[HSE06 with spin-orbit coupling where it matters, averaged at 300 K, over all directions] chalcopyrite magnesium silicon arsenide in I4̄2d, #122: average hole effective mass (HSE06) = 0.37 m0
[HSE06 with spin-orbit coupling where it matters, averaged at 300 K, over all directions] chalcopyrite GaAlAs2 in I-42d: average hole effective mass (HSE06) = 0.46 m0
[HSE06 with spin-orbit coupling where it matters, averaged at 300 K, over all directions] chalcopyrite cadmium tin phosphide, carriers: holes: average hole effective mass (HSE06) = 0.44 m0
[HSE06 with spin-orbit coupling where it matters, averaged at 300 K, over all directions] tetragonal TlInSe2 in I4/mcm: average hole effective mass (HSE06) = 0.51 m0